First-principles data

| Compound | Symmetry | Functional | Result | experiment |
|---|---|---|---|---|
| Pt2Br3F5 | P21 | HSE | calculated direct gap Eg^dir 2.60 eV; calculated Eg (with SOC) 2.38 eV | - |
| B9C2N9 | Pm | HSE | calculated direct gap Eg^dir 2.70 eV | - |
| monoclinic WO3 | P21/c | r²SCAN+U | calculated direct gap Eg^dir 2.19 eV | smallest direct gap = 3.5 eV (direct optical gap, photoelectrochemical) |
| NaMgZnAlTe4 | I-4 | HSE | calculated direct gap Eg^dir 2.56 eV; calculated Eg (with SOC) 2.29 eV | - |
| LiCu2PSe4 | I-4 | HSE06+D3 | calculated direct gap Eg^dir 1.92 eV; calculated Eg (with SOC) 1.71 eV; theoretical density 4.99 g/cm^3; energy relative to the most stable decomposition products 35 meV per atom | - |
| double perovskite Sr2YBiO6 | - | r²SCAN+rVV10 | calculated direct gap Eg^dir 3.01 eV | - |
| CsCuTe | Cmcm | HSE | calculated direct gap Eg^dir 2.75 eV | - |
| rutile SnO2 | - | HSE | calculated direct gap Eg^dir 2.93 eV; theoretical density 6.94 g/cm^3 | band gap = 3.5 eV (rutile), density = 6.9 g/cm³ (cassiterite, average for mineral) |